formula  space group  case  theory  E$_{form}$ [eV]
ordered Ga$_{0.2}$Al$_{0.8}$As$_{0.8}$Sb$_{0.2}$  R3m, #160  neutral Ga antisite on the Al site (GaAl) (site 3 of 4), 40-atom cell, from the pure elements  PBEsol  0.3